HfTiZr4Sn4 (P4/m) / rVV10 (remark: doubtful: it includes the strain energy of another functional's geometry) / enthalpy of formation: -0.34 eV per atom